First-principles data

r2SCAN+rVV10 predicts that Fm-3m NbN(100) on P63/mmc MoS2(0001) (remark: this method failed a lab check: work of separation) has a work of separation of 0.843 J/m2.